First-principles data

α-cristobalite SiO2(101) surface with 4.9 NH2 groups per nm², etch step (*O)3Si(NH2) + HF(g) → (*O)2SiF(NH2) + *OH (HF breaking the Si-O back bond), 1.63 nm² cell
functional: RPBE//r2SCAN+rVV10
remark: r2SCAN+rVV10 missed its lab check on barriers; a higher saddle may lie on the way; the saddle covers only a later part of the step; the surface is metastable, as it has a lower form
E(TS) − E(adsorbed reactants): 1.52 eV
relative TS energy (separated reactants = 0): 1.09 eV